5-layer stack of BN in Ab Bc Cb Bc Ab stacking, site order: bottom to top, uppercase = anion by rev-vdW-DF2 (remark: not checked against measurements) → valence band edge referenced to the upper vacuum level -6.038 eV, energy of the conduction band bottom with the top-side vacuum level set to zero -1.970 eV
a 5-layer stack of WS2 in AbA BaB AcA BaB AbA stacking, sites lettered from the bottom, anions in capitals by DFT (LDA) (remark: not checked against measurements) → valence band edge referenced to the upper vacuum level -5.247 eV, energy of the conduction band bottom with the top-side vacuum level set to zero -4.309 eV
5-layer stack of MoS2 in AbA BcB CbC AcA CbC stacking, site order: bottom to top, uppercase = anion by DFT (LDA) (remark: not checked against measurements) → valence band edge referenced to the upper vacuum level -5.451 eV, energy of the conduction band bottom with the top-side vacuum level set to zero -4.638 eV
AbC AcB-stacked antiparallel bilayer PtS$_{2}$, +4% in-plane biaxial strain, sites labeled bottom to top, uppercase for anions and lowercase for cations by rev-vdW-DF2 with spin-orbit coupling (remark: not checked against measurements) → valence-band maximum (VBM) energy referenced to the upper vacuum level, at a fraction 0.25 of the path from Γ to K -5.947 eV, contribution of layer 1 from the bottom to the valence band maximum 55 %, contribution of layer 2 from the bottom to the valence band maximum 45 %, conduction band minimum (CBM) relative to the top-side vacuum level, at 0.52 of the way from Γ to M -5.106 eV, wavefunction weight on layer 1 from the bottom at the conduction band edge E$_{c}$ 38 %, wavefunction weight on layer 2 from the bottom at the conduction band edge E$_{c}$ 62 %
a parallel bilayer of MoSe2 on WSe2 in AbA CaC stacking, sites lettered from the bottom, anions in capitals, strained to a common lattice by DFT (LDA) (remark: not checked against measurements) → valence band edge referenced to the upper vacuum level -5.250 eV, energy of the conduction band bottom with the top-side vacuum level set to zero -4.086 eV
a parallel bilayer of MoSe2 in AbA BcB stacking, at +2% biaxial strain, sites lettered from the bottom, anions in capitals by rev-vdW-DF2 (remark: not checked against measurements) → valence band edge referenced to the upper vacuum level -5.259 eV, energy of the conduction band bottom with the top-side vacuum level set to zero -4.359 eV
antiparallel bilayer of CdI2-type CaCl2 on InSe in AbbA BaC stacking, registry given bottom first, anions in caps, strained to a shared lattice constant a by DFT (LDA) (remark: not checked against measurements) → valence band edge referenced to the upper vacuum level -6.101 eV, energy of the conduction band bottom with the top-side vacuum level set to zero -4.430 eV
a 5-layer stack of WSe2 in AbA CaC AbA BcB CbC stacking, sites lettered from the bottom, anions in capitals by r2SCAN+rVV10 (remark: not checked against measurements) → E$_{v}$(Γ) vs. top-surface vacuum level -5.102 eV, contribution of layer 1 from the bottom to the valence band maximum 2 %, contribution of layer 2 from the bottom to the valence band maximum 12 %, contribution of layer 3 from the bottom to the valence band maximum 33 %, contribution of layer 4 from the bottom to the valence band maximum 42 %, contribution of layer 5 from the bottom to the valence band maximum 12 %
4-layer stack of InSe in AbbA BccB CbbC AccA stacking, site order: bottom to top, uppercase = anion by DFT (LDA) (remark: not checked against measurements) → valence band edge referenced to the upper vacuum level -5.558 eV, energy of the conduction band bottom with the top-side vacuum level set to zero -4.867 eV
a bilayer of α-In2Se3 (fourfold side up) on α-In2Se3 (fourfold side down) in AbBcA BaCcB stacking, sites lettered from the bottom, anions in capitals by rev-vdW-DF2 with spin-orbit coupling (remark: not checked against measurements; a layer's own planes slip at some shifts, so it may keep its form only by symmetry) → E$_{v}$(Γ) vs. top-surface vacuum level -5.205 eV, contribution of layer 1 from the bottom to the valence band maximum 58 %, contribution of layer 2 from the bottom to the valence band maximum 42 %, zone-center conduction-band minimum (CBM) measured from the upper-surface vacuum level -4.745 eV, wavefunction weight on layer 1 from the bottom at the conduction band edge E$_{c}$ 48 %, wavefunction weight on layer 2 from the bottom at the conduction band edge E$_{c}$ 52 %
MoSe$_{2}$/H-MoSTe heterobilayer (AbA CbC stacking, Janus layer S–Mo–Te, all listed bottom to top), registry given bottom first, anions in caps, strained to a shared lattice constant a by rev-vdW-DF2 (remark: not checked against measurements) → valence band edge referenced to the upper vacuum level -3.922 eV, energy of the conduction band bottom with the top-side vacuum level set to zero -3.535 eV
3-layer stack of H-MoTe2 in AbA CaC AcA stacking, site order: bottom to top, uppercase = anion by r2SCAN+rVV10 (remark: not checked against measurements) → E$_{v}$(Γ) vs. top-surface vacuum level -5.002 eV, contribution of layer 1 from the bottom to the valence band maximum 23 %, contribution of layer 2 from the bottom to the valence band maximum 58 %, contribution of layer 3 from the bottom to the valence band maximum 19 %, energy of the conduction band bottom at 0.60 of the Γ-to-K line with the top-side vacuum level set to zero -3.945 eV, wavefunction weight on layer 1 from the bottom at the conduction band edge E$_{c}$ 15 %
a stack of MoS2, WS2 and MoS2 (bottom to top) in AbA BcB CbC stacking, sites lettered from the bottom, anions in capitals, strained to a common lattice by optB86b-vdW (remark: not checked against measurements) → valence band edge referenced to the upper vacuum level -5.495 eV, energy of the conduction band bottom with the top-side vacuum level set to zero -4.421 eV
bilayer of α-In2Se3-type Ga2S3 (fourfold side down) on α-In2Se3-type Ga2S3 (fourfold side up) in AcBbA BaAcB stacking, site order: bottom to top, uppercase = anion by optB86b-vdW (remark: not checked against measurements) → valence band edge referenced to the upper vacuum level -6.925 eV, energy of the conduction band bottom with the top-side vacuum level set to zero -5.360 eV
bilayer of WSSe (Se-W-S from the bottom) on MoSSe (Se-Mo-S from the bottom) in AbA CaC stacking, registry given bottom first, anions in caps, strained to a shared lattice constant a by rev-vdW-DF2 (remark: not checked against measurements) → valence band edge referenced to the upper vacuum level -5.930 eV, energy of the conduction band bottom with the top-side vacuum level set to zero -5.133 eV
AbC AcB-stacked antiparallel bilayer SnS$_{2}$, at 8 GPa vertical pressure, sites listed from the bottom up, capitals for anions by optB86b-vdW (remark: not checked against measurements) → valence band edge referenced to the upper vacuum level -6.450 eV, energy of the conduction band bottom with the top-side vacuum level set to zero -5.388 eV